monoclinic HfO2 [P21/c], Al on Hf's site, charge +1, no free-carrier scattering, 1e20 defects/cm³, averaged over directions by HSE06 (partly with r2SCAN force constants) + T-matrix and Boltzmann transport (remark: the same calculation in r2SCAN missed its lab check on dopants that give free carriers; the defect's scattering is probably a little low; the host's anharmonic force constants fit less well than usual; rough, as a distortion around the defect is nearly unstable) => lattice thermal conductivity κ_L at 200 K 12.7 W/m·K, lattice thermal conductivity κ_L at 400 K 7.35 W/m·K, lattice thermal conductivity κ_L at 600 K 5.35 W/m·K
p(2×1)-O/Mo(110) (0.5 ML, threefold hollow), surface Mo atom (bonded to O, H and 10 Mo; 1.2 Å below the adsorbate-free surface's top heavy atom; one of 2 alike) beside reacted SiH3(NMe2) (split into C2H8NSi (on Mo and O) and H (on Mo)), surface concentration Γ = 0.89 nm⁻² by r2SCAN ΔSCF on r2SCAN+rVV10 geometries (remark: its lab check passed, but had no case like this; other products may be lower) => Mo 3d5/2 core-electron binding energy (CEBE) from E_F on a scale anchored to one measured line 228.03 eV, Mo 3d5/2 relative binding energy (substrate line set to zero) 0.13 eV, initial-state component of the Mo 3d5/2 binding energy shift with respect to the substrate line 0.25 eV, final-state component of the Mo 3d5/2 CLS (referenced to the substrate line) -0.12 eV
Ni substituting for Si at the metastable form of the coincidence interface of Si-terminated NiSi2(111) with O-terminated α-quartz SiO2(0001), one antisite atom per 0.88 nm², 7:4 coincidence of surface cells, 19.1° rotation, SiO2 strained by 2.4% and 2.4% by PBEsol (remark: the same calculation in r2SCAN missed its lab check; an idealized interface, with no sites tried inside the SiO2; the partner has distorted; the clean interface may be only metastable; the fracture surfaces are metastable; the conductor would break within itself first; the bare oxygen-rich face may have a lower form) => Rice–Wang cohesion change ΔW_sep per antisite atom on the NiSi2 fracture surface (negative means embrittling, positive means strengthening) -1.25 eV
glassy InGaZnO4, O atom (of those within 4 Å) whose 1s level changes most at an O vacancy (charge 0) by LAK with a full core hole on r2SCAN geometries (remark: such values missed their lab check; a learned potential made the glass; some sites may ionize in a larger cell; some sites include a lasting rearrangement of the glass) => change in centroid energy of an atom's O K-edge absorption on introducing the defect, averaged over the 6 sites with a first coordination shell of 2 In and 1 Ga 0.11 eV, shift of the centroid of the O K-edge absorption (relative to the same atom without the defect, mean over the 8 sites where it's bonded to 2 In, 1 Ga and 1 Zn) 0.03 eV, change in centroid energy of an atom's O K-edge absorption on introducing the defect, averaged over the 3 sites with a first coordination shell of 2 In and 2 Zn -0.05 eV, change in centroid energy of an atom's O K-edge absorption on introducing the defect, averaged over the 3 sites with a first coordination shell of 3 In and 1 Ga -0.13 eV, change in centroid energy of an atom's O K-edge absorption on introducing the defect, averaged over the 4 sites with a first coordination shell of 1 In and 2 Ga 0.01 eV, shift of the centroid of the O K-edge absorption (relative to the same atom without the defect, mean over the 7 sites where it's bonded to 1 In, 1 Ga and 1 Zn) -0.05 eV
Ru [#194], complex formed by two interstitial nitrogen atoms, 96-site supercell, N–N distance 2.58 Å, 3 shared host neighbors, each N coordinated by 6 Ru by PBEsol on rescaled r2SCAN geometries (remark: not checked against measurements) => binding energy (positive for attraction) -0.323 eV
gas-phase ion-pair formation e⁻ + Si(NH2)(OMe)3 → Si(NH2)(OMe)2⁺ + OCH3⁻ + e⁻ by B2GP-PLYP-D3(BJ)//ωB97X-D3(BJ) (remark: not checked against measurements) => 0 K thermochemical threshold energy 9.51 eV
AlIr [#221], freestanding (100) thin film (t = 0.75 nm), 5-layer slab, Al-terminated on both sides by PBEsol + non-self-consistent spin-orbit coupling on rescaled r2SCAN geometries (remark: run without spin, though it may be magnetic) => N(E_F) 0.802 states/(eV atom)
gas-phase reaction Rh2Cl2(CO)4 → Rh2Cl2(CO)3 + CO by r2SCAN-D4//PBE0-D3(BJ) (remark: not checked against measurements) => Δ_rH(298 K) 235.0 kJ mol⁻¹
aqueous species Ru(C2H7NO)(H2O)4³⁺, octahedral, doublet, ligand bound by 1 alcohol OH and 1 amine N, protonated at coordinated alcohol O; ligand, in any protonation state: ethanolamine by B3LYP-D4/C-PCM with no outer waters => bond length from Ru to the ligand's alcohol OH 2.035 Å, d(Ru–N_amine) 2.073 angstrom, shortest Ru–O(water) distance 2.032 angstrom, longest Ru–OH2 bond length 2.131 angstrom
gaseous InF2Br by RPBE//r2SCAN+rVV10 (remark: only r2SCAN+rVV10 has a lab check's verdict) => dimer formation energy from two monomers per dimer, negative if bound -1.42 eV
reaction SiHFCl2(g) + e⁻ → SiHFCl⁺(g) + Cl⁻(g) + e⁻ by r2SCAN-D4//ωB97X-D3(BJ) (remark: not checked against measurements) => 0 K thermochemical threshold energy 9.37 eV
isolated slab of 6 cation layers cleaved from bulk Fm-3m fluorite CeO2 parallel to (100), surface loading of 1 NH3 for every 29 Å² of each face by LDA on r2SCAN+rVV10 geometries (remark: not checked against measurements) => surface energy γ (mean of both faces, relative to the crystal and free NH3 at 0 K) 1.20 J/m^2, energy relative to the bulk cubic (fluorite, Fm-3m) phase and free NH3 at 0 K 367.1 meV per cation, binding energy per adsorbed NH3 relative to the pristine film (negative for favorable binding) -1.313 eV
RuCp2 adsorbed on α-cristobalite SiO2(101) with 4.9 Si-CH3 per nm², non-dissociative adsorption, θ = 0.61 nm⁻² by r2SCAN+rVV10 => sum of the net atomic Bader charges over the adsorbate 0.02 e, ΔE_vac on adsorption -0.06 eV
NaCl-type MgO with 4 Be substituted for Mg per 16 formula units, one quasi-random cell, (001) film at 0% biaxial strain, space group P1, pseudocubic axes a ≤ b, single domain at 0 K and fixed strain by LDA (remark: not checked against measurements; r2SCAN+rVV10 missed a lab check of how strain shifts anatase's soft mode; r2SCAN+rVV10 misses the rise in permittivity seen in real (Be,Mg)O films) => induced out-of-plane polarisation at a field of 1 MV/cm, in the softer sense 0.80 μC cm⁻², energy density ∫E dP on charging to 1 MV/cm in the softer of the two out-of-plane directions 0.40 J/cm³
Al–Br bond cleavage in Al(N(CH3)2)3Br* to give Al(N(CH3)2)3* and Br* on the Al-terminated (110) surface of Al3Ti by RPBE//rev-vdW-DF2 => activation barrier relative to the adsorbed reactant 0.51 eV
wurtzite GaN, F_i center, charge 0, spin 1/2, about Cs symmetry, nucleus: Ga with 1 F at 1.87 Å and 3 N at 1.90 to 1.92 Å, 3.03 Å from the atom with the most spin by HSE06 (remark: this charge is never the stable one) => ⁶⁹Ga quadrupolar coupling constant C_Q 71.6 MHz, EFG asymmetry parameter η 0.07, integrated spin magnetization in the atom's Voronoi volume 0.000 electrons, local p-channel spin population (PAW-sphere projection) -0.001 electrons